First-principles data

Q: What does r²SCAN+rVV10 give for the reaction O-[C5H10F3Si]* + MoO2Cl2 → O-MoOCl2(O[C5H10F3Si])* at a full inhibitor layer of (dimethylamino)dimethyl(3,3,3-trifluoropropyl)silane (bound by SiMe2(C2H4CF3)(NMe2) + H* → SiC5H10F3* + C2H7N; 2.1 per nm²) on a-SiO$_{2}$ with a surface OH coverage of 4.1 per nm² (surface cell area 1.45 nm²) (remark: an unconfirmed saddle; one patch of a glass that a learned potential made; the slab has a lower form)?
A: The q$_{Bader}$ of the reacting Si atom at the transition state is 3.00 e and the q$_{Bader}$ of the reacting Mo atom at the transition state is 2.51 e.